1. SeBr2 (space group Fd-3m): r²SCAN+rVV10 average QTAIM atomic volume of Se 26.4 Å3, average QTAIM atomic volume of Br 36.9 Å3
2. La3InSe2 (space group Immm): r²SCAN+rVV10 mean Bader charge on lanthanum atoms 1.50 e, mean Bader charge on indium atoms -1.59 e, mean Bader charge on selenium atoms -1.46 e